* C15H17F2NO2 [P2_1]: r²SCAN+rVV10 first-neighbor distance r(H–O) 0.98 Å, first-neighbor distance r(C–H) 1.08 Å, nearest-neighbour C–C distance 1.34 Å, first-neighbor distance r(C–F) 1.34 Å, first-neighbor distance r(C–O) 1.42 Å, first-neighbor distance r(C–N) 1.46 Å
* Gd-Y-Ag compound GdY3Ag4 [P4/mmm]: r²SCAN first-neighbor distance r(Y–Ag) 3.13 Å, first-neighbor distance r(Gd–Ag) 3.17 Å
* Ni-Pd-Zn compound Ni3Pd12Zn [P4/mmm]: r²SCAN first-neighbor distance r(Ni–Pd) 2.69 Å, nearest-neighbour Pd–Pd distance 2.70 Å, first-neighbor distance r(Pd–Zn) 2.71 Å
* BaCaPdAg [R3m]: r²SCAN first-neighbor distance r(Ca–Pd) 2.92 Å, first-neighbor distance r(Ca–Ag) 3.01 Å, first-neighbor distance r(Ba–Pd) 3.30 Å
* Na2MnSnI6 [R3]: r²SCAN+U+rVV10 first-neighbor distance r(Mn–I) 2.89 Å, first-neighbor distance r(Na–I) 3.11 Å, first-neighbor distance r(Sn–I) 3.12 Å
* K3HgI3 [R-3]: r²SCAN+rVV10 first-neighbor distance r(K–I) 3.45 Å, first-neighbor distance r(K–Hg) 3.79 Å
* Mg3B7O13F boracite: r²SCAN first-neighbor distance r(B–O) 1.37 Å, first-neighbor distance r(Mg–O) 2.04 Å, first-neighbor distance r(Mg–F) 2.09 Å
* TlFe2S2 [Cmcm]: r²SCAN first-neighbor distance r(Fe–S) 2.34 Å, first-neighbor distance r(Tl–S) 3.24 Å